DFT results

Calculations on Na7B3N3Cl7 in Pmm2 with r2SCAN meta-GGA yield an E_f of -1.85 eV/atom. With r2SCAN meta-GGA, we obtain for ReOsSi3 in P-4c2, no. 116 an E_f of -0.24 eV/atom.